When Ta₄Ti₂ZrHfGe₄ (Amm2, #38) is calculated with r²SCAN, the longest distance from Ge to its first shell of neighbours is 2.793 Å.
When SnGe₈Pb₃ (Pmm2, #25) (under an applied pressure of 1 GPa) is calculated with PBEsol, the longest distance from Ge to its first shell of neighbours is 2.691 Å and the change in volume is -1.917 %.
When Sn2GePb5 (Cmm2) (+3% biaxial strain in the (001) plane) is calculated with r²SCAN, the longest distance from Ge to its first shell of neighbours is 2.812 Å and the strain normal to the (001) plane is -3.659 %.
We ran r²SCAN on Si2GeSn (Fmm2) and found that its longest distance from Ge to its first shell of neighbours is 2.591 Å.
When Sn₃SiGe₄ (Cm, #8) (under an applied pressure of 2 GPa) is calculated with r²SCAN, the longest distance from Ge to its first shell of neighbours is 2.629 Å and the change in volume is -3.196 %.
When orthorhombic NiGe ((010) plane strained biaxially by -0.8%) is calculated with r²SCAN, the longest distance from Ge to its first shell of neighbours is 2.479 Å and the strain normal to the (010) plane is 0.941 %.
We ran r²SCAN on HfGeO₄ (Cmmm, #65) (under an applied pressure of 5 GPa) and found that its longest distance from Ge to its first shell of neighbours is 1.941 Å and its change in volume is -1.966 %.
When Sn2Si2CGe3 (Amm2) (at 8 GPa) is calculated with r²SCAN, the longest distance from Ge to its first shell of neighbours is 2.533 Å and the change in volume is -8.299 %.
We ran r²SCAN on GeSi₅ (Imm2, #44) and found that its longest distance from Ge to its first shell of neighbours is 2.403 Å.
When CdPbGeO4 (Pmc21) is calculated with r²SCAN, the longest distance from Ge to its first shell of neighbours is 2.018 Å.
We ran r²SCAN on Si₄GeSn₃ (Pmm2, #25) and found that its longest distance from Ge to its first shell of neighbours is 2.604 Å.
We ran HSE06 on Y2Ge2O7 (C2/m) (-1% biaxial strain in the (001) plane) and found that its longest distance from Ge to its first shell of neighbours is 1.748 Å and its strain normal to the (001) plane is 1.124 %.
We ran r²SCAN on ZrSi2CGe2 (Imm2) (-3% biaxial strain in the (100) plane) and found that its longest distance from Ge to its first shell of neighbours is 2.401 Å and its strain normal to the (100) plane is 4.106 %.
We ran r²SCAN on PtGe₂ (Pnnm, #58) ((001) plane strained biaxially by +2%) and found that its longest distance from Ge to its first shell of neighbours is 2.577 Å and its strain normal to the (001) plane is -2.141 %.
We ran HSE06 on SrGeNb₂O₈ (C2/m, #12) ((001) plane strained biaxially by -1%) and found that its longest distance from Ge to its first shell of neighbours is 1.901 Å and its strain normal to the (001) plane is 0.744 %.
We ran r²SCAN on SnGe₅Si₂ (Cmm2, #35) ((001) plane strained biaxially by +3%) and found that its longest distance from Ge to its first shell of neighbours is 2.611 Å and its strain normal to the (001) plane is -2.224 %.